First-principles data

We ran PBEsol on HSE06 geometries on a F_C center in cubic C (Fd-3m, cubic) (charge 0, spin 3/2, about C3v symmetry, nucleus: F with 1 C at 1.35 Å, part of the defect, 2.02 Å from the atom with the most spin) (remark: a state with opposed spins is lower; not HSE06's ground state) and found that its atomic spin population (Voronoi partitioning) is 0.204 electrons. We ran r²SCAN on HSE06 geometries on W on Si's site in 4H-SiC (P63mc) (4H polytype, charge 0, spin 1, on the quasi-cubic site of Si, about C3v symmetry, nucleus: Si with 4 C at 1.87 to 1.91 Å, 3.03 Å from the atom with the most spin, mean of 3 alike) and found that its atomic spin population (Voronoi partitioning) is 0.023 electrons. We ran PBEsol on HSE06 geometries on interstitial Ca in diamond cubic Si (Fd-3m) (charge +1, spin 1/2, about C3v symmetry, nucleus: Si with 4 Si at 2.34 to 2.49 Å and 1 Ca at 2.81 Å, 2.81 Å from the atom with the most spin, mean of 3 alike) (remark: probably depends on the cell's size) and found that its atomic spin population (Voronoi partitioning) is 0.020 electrons. We ran PBEsol on HSE06 geometries on the (F_O–F_O) defect complex in quartz (SiO2) (P3221, trigonal) (charge -1, spin 1/2, about C1 symmetry, nucleus: Si with 3 O at 1.65 to 1.68 Å and 1 Si at 2.35 Å, 2.35 Å from the atom with the most spin) (remark: this charge is never the stable one) and found that its atomic spin population (Voronoi partitioning) is 0.234 electrons.